{"formula": "hydroxylated α-cristobalite SiO2(101) (single silanols, 4.9 OH/nm²)", "case": "Hf atom (in C4H14HfN3; bonded to 3 N, and to 2 O of the surface) of the adsorbed product of the step O-Hf(C5H5)(NMe2)2* + NH3 → O-Hf(NH2)(NMe2)2* + CpH (earlier: HfCp(NMe2)3 binds at O-H and loses NMe2 as HNMe2), surface concentration Γ = 0.61 nm⁻²", "xc": "r²SCAN+rVV10", "remark": "the product may have lower forms", "shortest Hf–N bond length [Å]": 2.02, "length of the longest hafnium–nitrogen bond [Å]": 2.10, "length of the shortest bond from hafnium to surface oxygen [Å]": 1.98, "maximum Hf–O bond distance to the substrate [Å]": 2.54, "height relative to the topmost heavy atom of the surface before adsorption [Å]": 1.4}